{"formula": "RuAl5", "sg": "I4/mcm", "case": "Pt substituting for Ru, 1 in 8", "xc": "MVS", "density of states within about 0.4 eV of the Fermi level [states/eV per atom]": 0.359}
{"formula": "SiSn", "sg": "#69", "case": "(001) surface, d_slab = 21.9 Å, hydrogen termination", "xc": "r²SCAN+SOC", "remark": "doubtful: the gap is so narrow that the bands may be crossed or inverted", "calculated smallest direct gap [eV]": 0.041}
{"formula": "ScGe2TaO8", "sg": "#119", "case": "neutral interstitial H atom, cell size N_atoms = 24", "xc": "r2SCAN meta-GGA", "largest shift of a host atom [Å]": 0.665}
{"formula": "Ti8Al7Ge", "sg": "Fmmm", "case": "middle pair", "xc": "HISS", "density of states within about 0.4 eV of the Fermi level [states/eV per atom]": 0.474}
{"formula": "CuBiSF2", "sg": "Cmcm", "case": "(100) surface, 5.8 Å film", "xc": "HSE06 hybrid DFT", "mean distance to the nearest neighbour [Å]": 2.128, "distance between the film's outermost nuclei [Å]": 5.319, "shortest distance between two atoms [Å]": 2.029}
{"formula": "Ga2In4P5As", "sg": "#8", "case": "neutral vacancy on the P sublattice (site 5 of 5), 36 atoms per supercell, pure elements as reference", "xc": "r²SCAN+D3(BJ)", "remark": "doubtful: it includes the strain energy of another functional's geometry", "formation energy [eV]": 3.23}
{"formula": "Rb2AgAuH6 (rubidium silver gold hydride)", "sg": "#139", "case": "(100) surface, film thickness 5.8 Å", "xc": "HISS", "electron affinity [eV]": 1.45}
{"formula": "SrCaZn2Cl8 (strontium calcium zinc chloride)", "sg": "#82", "xc": "MS0", "volume [Å³/atom]": 24.7}
{"formula": "Sb2OS2", "sg": "Cmc21", "xc": "HISS+SOC", "calculated band gap [eV]": 1.23}
{"formula": "intermetallic V3CoNi2", "sg": "#123", "case": "(110) surface, film thickness 5.3 Å", "xc": "DFT (PBEsol)", "work function [eV]": 4.51}
{"formula": "intermetallic TiNb2Mo3", "sg": "#123", "case": "(110) surface, film thickness 4.5 Å", "xc": "BEEF-vdW", "work function [eV]": 4.62}
{"formula": "intermetallic MgHfZn2", "sg": "#225", "case": "(110) surface, film thickness 4.6 Å", "xc": "HSE06 hybrid DFT", "density of states within about 0.2 eV of the Fermi level [states/eV per atom]": 0.670}
{"formula": "intermetallic Mg3Y3Cu2Ga", "sg": "#157", "xc": "SOGGA", "density of states within about 0.4 eV of the Fermi level [states/eV per atom]": 0.732}
{"formula": "BiSbV2O8", "sg": "I-4", "xc": "DFT-LDA", "formation energy [eV/atom]": -2.25}
{"formula": "YPd2Al3", "sg": "P6/mmm", "case": "Cd substituting for Al, 1 in 18", "xc": "vdW-DF3-opt2", "density of states within about 0.4 eV of the Fermi level [states/eV per atom]": 0.438}
{"formula": "intermetallic TaPt2", "case": "slab cut parallel to the (001) plane, ~8 Å thick ({11-20} of the parent hexagonal lattice)", "xc": "r2SCAN meta-GGA", "work function [eV]": 4.19}
{"formula": "intermetallic CaYPt2", "sg": "#38", "case": "(010) surface, film thickness 9.6 Å", "xc": "r²SCAN+SOC", "remark": "doubtful: it includes the strain energy of another functional's geometry", "surface energy [J/m2]": 1.30}
{"formula": "magnesium bismuthide", "sg": "#167", "case": "(0001) surface, film thickness 17.2 Å", "xc": "DFT (PBEsol)", "surface energy [J/m2]": 0.40}
{"formula": "Cs2PoI6", "sg": "Fm-3m", "case": "Bi substituting for Po, 1 in 4", "xc": "HSE06 hybrid DFT", "calculated widest gap near the Fermi level [eV]": 1.799, "net spin moment of the cell [μB]": 1, "largest spin moment on one atom [μB]": 0.098}
{"formula": "HgZn3SeTe3", "sg": "Amm2", "case": "neutral Te vacancy (next to 1 Hg and 3 Zn), 32-atom cell, from the pure elements", "xc": "optPBE-vdW", "remark": "doubtful: it includes the strain energy of another functional's geometry", "formation energy [eV]": 0.79}
{"formula": "LaFI2", "sg": "#194", "case": "free-standing 2D crystal, 4-layer", "xc": "BLYP+D3(BJ)", "ionization potential [eV]": 6.06}
{"formula": "MnAl2Ge (manganese aluminum germanide)", "sg": "#63", "case": "(001) surface, film thickness 15.7 Å", "xc": "DFT-LDA", "remark": "doubtful: it includes the strain energy of another functional's geometry", "surface energy [J/m2]": 1.68}
{"formula": "LaPd5P (lanthanum palladium phosphide)", "sg": "#123", "case": "As dopant on a P site, substitution level 1/4", "xc": "HSE06 hybrid DFT", "density of states within about 0.4 eV of the Fermi level [states/eV per atom]": 0.306}
{"formula": "intermetallic V2Pd", "sg": "#227", "case": "neutral interstitial N atom, cell size N_atoms = 24", "xc": "HSE06 hybrid DFT", "density of states within about 0.4 eV of the Fermi level [states/eV per atom]": 0.612}
{"formula": "PtHf4Se6Te4", "sg": "#156", "case": "neutral vacancy on the Se sublattice (site 2 of 6), cell size N_atoms = 45", "xc": "r²SCAN+D3(BJ)", "density of states within about 0.4 eV of the Fermi level [states/eV per atom]": 0.271}
{"formula": "TaWSe2Te2", "sg": "P3m1", "case": "neutral Se-on-Te antisite (site 4 of 4), 36-atom cell, from the pure elements", "xc": "SCAN+rVV10", "remark": "doubtful: it includes the strain energy of another functional's geometry", "formation energy [eV]": -0.65}
{"formula": "Mo3TaSe4Te4", "sg": "#1", "case": "neutral vacancy on the Se sublattice (site 2 of 4), 24 atoms per supercell, pure elements as reference", "xc": "r²SCAN+rVV10", "formation energy [eV]": 2.94}
{"formula": "intermetallic TaW2Mo", "sg": "#99", "case": "(110) surface, film thickness 4.5 Å", "xc": "r²SCAN+D3(BJ)-ATM", "surface energy [J/m2]": 3.49}
{"formula": "ScTiCo2", "sg": "Fm-3m", "xc": "MACE-MPA-0 (machine-learned potential)", "lowest optical phonon at the zone centre (negative if imaginary) [cm⁻¹]": 174.9}
{"formula": "intermetallic Au5Ag6Cu", "sg": "#71", "case": "(001) surface, film thickness 12.0 Å", "xc": "HSE06 hybrid DFT", "calculated band gap [eV]": 0.00}
{"formula": "AlSrSiN3", "sg": "#4", "case": "C dopant on a N site (next to 1 Al and 2 Si), substitution level 1/24", "xc": "DFT (PBEsol)", "calculated widest gap near the Fermi level [eV]": 2.780, "calculated gap between filled and empty levels [eV]": 0.347}
{"formula": "Co5Cu2", "sg": "R-3m", "xc": "DFT (PBEsol)", "volume [Å³/atom]": 10.7}